Computed values

PBE predicts that ordered LaAg2Mg0.5Cd0.5 (P4/mmm) (remark: without LO-TO splitting) has a highest optical phonon frequency at Γ of 169 cm^-1.